ωB97M-V//r2SCAN+rVV10 run on F-covered α-cristobalite SiO2(101), 4.9 F per nm², ligand transfer F* + HCOOH → HCOO* + HF, which hands HCOO to a top Si atom (originally bonded to 3 O and 1 F), 1.63 nm² cell (remark: not checked against measurements) finished: energy of adsorption before the reaction step (negative if bound) = -0.44 eV, reaction energy from the separated reactants to the separated products = 0.51 eV, energy of reaction from the isolated reactants to the adsorbed products, without desorption = 0.07 eV, desorption energy of the product molecule = 0.44 eV
RPBE//r2SCAN+rVV10 run on (0001) surface of β-Si3N4 terminated by NH2 (6.0 nm⁻²) and NH (6.0 nm⁻²), etch step (*N)2(*NH)SiH + HCl(g) → (*N)2(*NH)SiCl + H2(g) (HCl replacing H), 1.50 nm² cell (remark: not checked against measurements; a proton is already shared or passed in the adsorbed state) finished: energy change on adsorption of the intact reactant (negative if bound) = -0.53 eV
rev-vdW-DF2//r2SCAN+rVV10 run on hydroxylated α-Al2O3(0001) (15.3 bridging OH nm⁻²), reaction O-H* + Ti(OEt)4 → O-Ti(OEt)3* + EtOH (first ligand exchange), 1.37 nm² cell (remark: not checked against measurements) finished: energy change on reactant adsorption (adsorbed minus separated) = -1.45 eV, reaction energy from separated reactants to separated products = -0.80 eV, E(separated products) − E(separated reactants) at the best site found = -1.06 eV, E(adsorbed products before desorption) − E(separated reactants) = -1.63 eV, desorption energy of the gaseous byproduct = 0.83 eV
ωB97M-V//r2SCAN+rVV10 run on otherwise bare GaN(10-10), reaction SiH2Cl2(g) + NH2* → NH(SiH2Cl)* + HCl(g) (exchange with a surface group; the two bonds swap partners) at a surface Ga atom, a neighbouring N bears H, 1.32 nm² cell (remark: not checked against measurements) finished: energy of adsorption before reaction, with negative values for bound states = -1.14 eV, reaction energy from separated reactants to separated products = -0.50 eV, energy of reaction from isolated reactants to adsorbed products, before any product desorbs = -0.75 eV, desorption energy E_des (gaseous product) = 0.26 eV
rev-vdW-DF2//r2SCAN+rVV10 run on bromine-passivated Ge(100)-2×1 surface with one bromine atom on each dimer atom, etch step (*Ge)2GeBr2 + H2O(g) → (*Ge)GeBr2(OH) + *GeH (H2O breaking the Ge-Ge back bond; once the site has reacted with 1 Br2), 1.28 nm² cell (remark: not checked against measurements; includes the strain of a crowded layer; one ligand starts as a bridge to another atom) finished: energy change on adsorption of the intact reactant (negative if bound) = -0.28 eV
r2SCAN+rVV10 run on Pt(111)-(2×2)-O, with O at 0.25 ML in fcc hollows, etch step HCl(g) → Cl (on 1 Pt) + H (on 1 O) (HCl splitting its H-Cl bond, starting over Pt and O), 1.07 nm² cell (remark: not checked against measurements; its electronic state is in doubt) finished: energy of adsorption before the reaction step (negative if bound) = -0.46 eV, E(product) − E(separated reactants) = -1.01 eV
r2SCAN+rVV10 run on hydrogen-passivated Si(100)-2×1 surface with one H bonded to each dimer Si atom, reaction Si-H* + W(NtBu)2(NMe2)2 → Si-NMe2* + WH(NtBu)2(NMe2) (ligand's swap with surface hydrogen), 1.18 nm² cell (remark: not checked against measurements) finished: energy change on reactant adsorption (adsorbed minus separated) = -0.76 eV, reaction energy from separated reactants to separated products = 0.15 eV, E(adsorbed products before desorption) − E(separated reactants) = -0.48 eV, desorption energy of the gaseous byproduct = 0.63 eV
HSE06-D3(BJ)//r2SCAN+rVV10 run on fluorinated (-111) facet of m-ZrO2 carrying 18.0 F per square nanometre, ligand transfer F* + NbCl5 → Cl* + NbFCl4, which hands Cl to a top Zr atom (originally bonded to 5 F and 3 O), 1.33 nm² cell (remark: not checked against measurements; the starting site has a lower form; the surface is metastable, as it has a lower form) finished: energy of adsorption before the reaction step (negative if bound) = -0.94 eV, energy of reaction from the isolated reactants to the adsorbed products, without desorption = -0.49 eV, net reaction energy including product desorption, relative to the separated reactants, for the lowest-energy surface form found = 0.14 eV
RPBE//r2SCAN+rVV10 run on θ-TaN(0001), with a full layer of NH in the places of the next N, reaction N-H* + Hf(NMe2)4 → N-Hf(NMe2)3* + HNMe2 (first ligand exchange), 0.89 nm² cell (remark: not checked against measurements; its electronic state is in doubt) finished: energy of adsorption before reaction, with negative values for bound states = 0.88 eV, reaction energy from separated reactants to separated products = 1.06 eV, energy of the separated products relative to the separated reactants, at the best site found = 0.93 eV, energy of reaction from isolated reactants to adsorbed products, before any product desorbs = 2.77 eV
ωB97M-V//r2SCAN+rVV10 run on zinc-blende ZnS(110) with 2/3 ML molecular H2S and 1/3 ML dissociated H2S (SH + H), ML counted per top Zn, reaction S-H* + TiCl4 → S-TiCl3* + HCl (first ligand exchange), 1.22 nm² cell (remark: not checked against measurements; the reference surface relaxed to a lower form) finished: energy of adsorption before reaction, with negative values for bound states = -0.70 eV, reaction energy from separated reactants to separated products = 0.00 eV, energy of the separated products relative to the separated reactants, at the best site found = -0.20 eV, energy of reaction from isolated reactants to adsorbed products, before any product desorbs = -0.33 eV, desorption energy E_des (gaseous product) = 0.33 eV
r2SCAN+rVV10 run on monolayer MoSe2, etch step ClF3(g) → ClF2 (near the surface, with no covalent bond to it) + F (on 1 Se), where the ClF2 is held as an anion (ClF3 breaking its Cl-F bond), 1.51 nm² cell (remark: not checked against measurements) finished: energy change on adsorption of the intact reactant (negative if bound) = -0.43 eV, E(product) − E(separated reactants) = -0.90 eV
rev-vdW-DF2//r2SCAN+rVV10 run on OH-terminated amorphous InGaZnO4 (6.9 OH/nm²), reaction O-Zr(C5H5)(NMe2)2* + H2O → O-Zr(C5H5)(NMe2)(OH)* + HNMe2 (co-reactant's ligand exchange; following O-H* + ZrCp(NMe2)3 → O-Zr(C5H5)(NMe2)2* + HNMe2; the grafted Zr is bonded to two O of the surface), 1.16 nm² cell (remark: not checked against measurements; one patch of a glass that a learned potential made) finished: energy of adsorption before reaction, with negative values for bound states = -0.88 eV, reaction energy from separated reactants to separated products = 0.58 eV, energy of the separated products relative to the separated reactants, at the best site found = -0.49 eV, energy of reaction from isolated reactants to adsorbed products, before any product desorbs = -1.01 eV, desorption energy E_des (gaseous product) = 1.59 eV
RPBE//r2SCAN+rVV10 run on Si0.5Ge0.5(100)(2×1) with two H per dimer (one on each atom), etch step (*Ge)(*Si)Ge(OH)2 + H2O(g) → (*Ge)Ge(OH)3 + *SiH (H2O breaking the Ge-Si back bond; once the site has reacted with 1 H2O), at the Ge that starts bonded to O at 1.79, O at 1.80, Si at 2.40 and Ge at 2.44 Å, whose 2.40 Å bond breaks, 1.22 nm² cell (remark: not checked against measurements; one random arrangement of the alloy) finished: energy change on adsorption of the intact reactant (negative if bound) = -0.19 eV, E(product) − E(separated reactants) = 0.44 eV
rev-vdW-DF2//r2SCAN+rVV10 run on β-Ga2O3(010), hydroxylated, terminal OH 5.8 nm⁻², bridging OH 5.8 nm⁻², reaction O-ZnMe* + H2O → O-Zn(OH)* + CH4 (co-reactant's ligand exchange; following O-H* + ZnMe2 → O-ZnMe* + CH4; the grafted Zn is bonded to one O and two OH of the surface), 1.37 nm² cell (remark: not checked against measurements) finished: energy of adsorption before reaction, with negative values for bound states = -0.74 eV, reaction energy from separated reactants to separated products = 0.07 eV, energy of the separated products relative to the separated reactants, at the best site found = -0.98 eV, energy of reaction from isolated reactants to adsorbed products, before any product desorbs = -0.14 eV, desorption energy E_des (gaseous product) = 0.21 eV
r2SCAN+rVV10 run on clean mixed-dimer 2×4 reconstruction of InP(001), reaction NH3(g) → NH2* + H* (dissociative adsorption; NH2 goes to the In atom and H to the P atom) at the two atoms of one dimer (bare In and bare P), 2.77 nm² cell (remark: not checked against measurements) finished: energy change on reactant adsorption (adsorbed minus separated) = -0.87 eV, energy of reaction from isolated reactants to product = -0.12 eV
r2SCAN+rVV10 run on (11-20)-oriented 4H-SiC with an otherwise H-saturated surface, reaction SiH2(g) + CH3* → CH2(SiH3)* (insertion in a surface bond) at a surface Si atom, a neighbouring C bears H, 1.07 nm² cell (remark: not checked against measurements) finished: energy change on reactant adsorption (adsorbed minus separated) = -0.48 eV, energy of reaction from isolated reactants to product = -2.77 eV
r2SCAN+rVV10 run on a-HfO2 at a surface coverage of 6.7 OH/nm², reaction O-TiCl3* + H2O → O-TiCl2(OH)* + HCl (co-reactant's ligand exchange; following O-H* + TiCl4 → O-TiCl3* + HCl; the grafted Ti is bonded to one O and one OH of the surface), 1.19 nm² cell (remark: not checked against measurements; one patch of a glass that a learned potential made) finished: energy change on reactant adsorption (adsorbed minus separated) = -0.69 eV, reaction energy from separated reactants to separated products = -0.04 eV, E(adsorbed products before desorption) − E(separated reactants) = -0.58 eV, desorption energy of the gaseous byproduct = 0.54 eV
r2SCAN+rVV10 run on otherwise hydrogen-terminated diamond(110), reaction H(g) + F* → HF(g) (abstraction by a radical) at a surface C atom, a neighbouring C bears H, 1.07 nm² cell (remark: not checked against measurements) finished: energy of adsorption before reaction, with negative values for bound states = -0.08 eV, reaction energy from separated reactants to separated products = -1.20 eV, energy of reaction from isolated reactants to adsorbed products, before any product desorbs = -1.25 eV, desorption energy E_des (gaseous product) = 0.06 eV
rev-vdW-DF2//r2SCAN+rVV10 run on hydroxylated bixbyite In2O3(111) with 3.4×10¹⁴ cm⁻² bridging OH groups, reaction O-H* + InBr3 → O-InBr2* + HBr (first ligand exchange), 1.78 nm² cell (remark: not checked against measurements) finished: energy of adsorption before reaction, with negative values for bound states = -2.11 eV, reaction energy from separated reactants to separated products = -0.16 eV, energy of the separated products relative to the separated reactants, at the best site found = -0.36 eV, energy of reaction from isolated reactants to adsorbed products, before any product desorbs = -0.49 eV, desorption energy E_des (gaseous product) = 0.33 eV
RPBE//r2SCAN+rVV10 run on OH/H-terminated GaAs(110), with one OH per surface Ga and one H per surface As, reaction O-H* + Si2Cl6 → O-Si(SiCl3)Cl2* + HCl (first ligand exchange; SiCl3 = trichlorosilyl), 1.35 nm² cell (remark: not checked against measurements) finished: energy of adsorption before reaction, with negative values for bound states = 0.73 eV, reaction energy from separated reactants to separated products = 0.00 eV, energy of reaction from isolated reactants to adsorbed products, before any product desorbs = 0.05 eV, desorption energy E_des (gaseous product) = -0.05 eV
HSE06-D3(BJ)//r2SCAN+rVV10 run on bare InSb(110) surface, reaction Si2H6(g) → SiH3* + SiH3* (dissociative adsorption; SiH3 goes to the In atom and SiH3 to the Sb atom) at two bonded surface atoms (bare In and bare Sb), 1.80 nm² cell (remark: not checked against measurements) finished: energy of adsorption before reaction, with negative values for bound states = -0.73 eV, energy of the product relative to the separated reactants = -0.96 eV
rev-vdW-DF2//r2SCAN+rVV10 run on (0001) surface of LaF3, ligand transfer F* + SiI4 → I* + SiFI3, which hands I to a top La atom (originally bonded to 9 F), 1.33 nm² cell (remark: not checked against measurements) finished: energy of adsorption before the reaction step (negative if bound) = -0.61 eV